At the scalar-relativistic r2SCAN level, an isolated pair of neutral Lu atoms (lowest electronic state found) shows an E_HOMO at R = 2.6 Å of -3.56 eV.